Simulation summary

Formula & Symmetry & Method & Result \\
\hline
Mg5ZrTa2N8 & #8 & r²SCAN with the gap of HSE06, with independent particles & film extinction coefficient at 193 nm 1.48; film RI at 193 nm 2.94 \\
In3Te2Se2 & C2/m & r²SCAN+rVV10 & ΔEf -0.51 eV atom⁻¹ \\